Simulation summary

crystal, symmetry, system, functional, remark, result, observed
indium nitride, #216, "(001) biaxial strain, ε = -1.2%", r2SCANh, -, calculated lowest direct bandgap 0.413 eV, "unstrained InN (zincblende, F-43m): band gap 0.61 eV (direct)"
KSr2O6I, R-3, +1.5% biaxial strain in the (11-20) plane, r2SCAN, "doubtful: the cells may differ in a second way, such as a distortion that only some of them made, so their differences needn't come from the stated change; without LO-TO splitting", top zone-centre optical mode 713 1/cm, -